Calculated properties

compound; symmetry; system; method; result
LuBiO4; I4_1/a, no. 88; -; r2SCAN; "number of electrons in occupied 5d states per Lu atom 1.1; occupied Lu 5d band center relative to the valence band maximum -2.57 eV; number of electrons in occupied 4f states per Lu atom 14; occupied Lu 4f band center relative to the valence band maximum -1.49 eV; number of electrons in occupied 6s states per Bi atom 1.0; occupied Bi 6s band center relative to the valence band maximum -8.48 eV"
Ge7Si9; P1; -; r2SCAN; "m*_DOS (electrons) 1.1 m0; conduction band effective density of states Nc at room temperature 2.9e+19 cm⁻³; ΔE to next CB 0.03 eV; mh 0.27 m0; mdh* 0.62 m0; NV (300 K) 1.2e+19 cm⁻³"
Cs5TlBr6; C2/m, no. 12; -; r2SCAN+rVV10 shifted to the HSE06 gap; "photon energy hν at the 1 per micron onset of direct absorption 5.23 eV; theoretical blueshift of the absorption onset from the bandgap 0.01 eV; photon energy hν at the 10 per micron onset of direct absorption 5.32 eV; α at 589 nm (direct transitions only) 0.00 per μm; ideal solar cell efficiency η (thickness L = 0.5 μm, direct absorption) 0.0 %"
La2Zn4Al3Si; P-4m2; -; r2SCAN; "number of electrons in occupied 3p states per Al atom 2.7; occupied Al 3p band center relative to the Fermi level -2.72 eV; number of electrons in occupied 3p states per Si atom 3.2; occupied Si 3p band center relative to the Fermi level -3.42 eV"
FeNi2Pt9; P4/mmm, no. 123; -; r2SCAN; formation energy per atom -0.16 eV per atom
ReSbOF10; Cmmm, no. 65; -; r2SCAN+rVV10; "number of electrons in occupied 2p states per O atom 4.3; occupied O 2p band center relative to the valence band maximum -2.48 eV; number of electrons in occupied 2p states per F atom 5.5; occupied F 2p band center relative to the valence band maximum -2.00 eV"
Mg3Au3Zn2; Immm, no. 71; -; r2SCAN; "width of the hyperbolic region 0.00 eV; interband ε2 averaged over 800–2500 nm 43"
La2Ir4ZnAs3; P-4m2, no. 115; -; r2SCAN; "colour parameter L* 74; CIELAB red-green coordinate a* 1; CIELAB yellow-blue coordinate b* 0.00; C* 1"
DyNiIn2; Cmcm, no. 63; -; r2SCAN; "Dy 5d projected DOS at the Fermi level (states/eV per Dy atom) 0.67; Ni 3d projected DOS at the Fermi level (states/eV per Ni atom) 0.31; In 5s projected DOS at the Fermi level (states/eV per In atom) 0.025; In 5p projected DOS at the Fermi level (states/eV per In atom) 0.26"
Pd2RhSe6; C2/m, no. 12; -; r2SCAN+rVV10; bulk resistivity times mean free path along the axis where the product is largest 122 ×10⁻¹⁶ Ω m²
BiTiSbO6; P-31c, no. 163; -; r2SCAN; "number of electrons in occupied 6s states per Bi atom 1.8; occupied Bi 6s band center relative to the valence band maximum -8.47 eV; number of electrons in occupied 6p states per Bi atom 1.2; occupied Bi 6p band center relative to the valence band maximum -4.37 eV; number of electrons in occupied 3d states per Ti atom 1.9; occupied Ti 3d band center relative to the valence band maximum -3.81 eV"
CaTeS2Br; P21/m; -; r2SCAN+rVV10; Fermi-level density of states g(EF) in the presence of SOC 0.08 per eV per atom
ReIr; P-6m2, no. 187; 193Ir Mössbauer parameters; r2SCAN; Ir isomer shift relative to Ir metal 0.39 mm/s
C4H12Cu3N20; P-1; -; r2SCAN+rVV10; "valence-band hole effective mass at an angle of 5° to a 3.7 m0; hole effective mass at 13° from [01−1] 11 m0; hole effective mass at 7° from [111] 24 m0"
Na2CeNpS4; P2/m, no. 10; -; r2SCAN; "m*_DOS (electrons) 1.1 m0; conduction band effective density of states Nc at room temperature 2.7e+19 cm⁻³; energy offset of the next same-spin conduction band 0.01 eV; mdh* 28 m0; NV (300 K) 3.7e+21 cm⁻³; energy offset ΔE to the next same-spin valence band 0.43 eV"
Y4MgRh3O12; P-1, no. 2; -; r2SCAN; "bulk resistivity times mean free path along the axis where the product is largest 134 ×10⁻¹⁶ Ω m²; transport spin polarization -99 %"
V3SiS6; P6_3/mcm, no. 193; -; r2SCAN; formation energy per atom -0.91 eV per atom
Ba7Pd(BO3)6; R-3, no. 148; -; r2SCAN; "Vzz(B) 2.55 ×10²¹ V/m²; (Vxx − Vyy)/Vzz at the B site 0.36; abs(CQ) for B 2.50 MHz; highest nuclear quadrupole resonance frequency of boron 1.28 MHz"
TiAlSb; I4/mmm, no. 139; -; r2SCAN; theoretical electronic band gap 0.00 eV
Ba3RhBi; Pm-3m; -; r2SCAN+rVV10; "average Bader volume of Ba 31.1 Å³; average Bader volume of Rh 29.9 Å³; average Bader volume of Bi 69.1 Å³"
LaAg2MnCl8; P-1, no. 2; -; r2SCAN+U+rVV10; "number of electrons in occupied 4d states per Ag atom 9.9; occupied Ag 4d band center relative to the valence band maximum -1.61 eV; number of electrons in occupied 5d states per La atom 1.5; number of electrons in occupied 4f states per La atom 0.2; occupied La 4f band center relative to the valence band maximum -1.90 eV; number of electrons in occupied 3d states per Mn atom 5.1"
CaV2(P2O7)2; P-1, no. 2; -; r2SCAN+U; formation energy per atom -2.69 eV per atom
KMnTiCl6; C2/c, no. 15; -; r2SCAN+U+rVV10; "number of electrons in occupied 3p states per Cl atom 5.6; occupied Cl 3p band center relative to the valence band maximum -3.14 eV"
La2GdB10O19; C2, no. 5; -; r2SCAN; NV (300 K) 8.8e+20 cm⁻³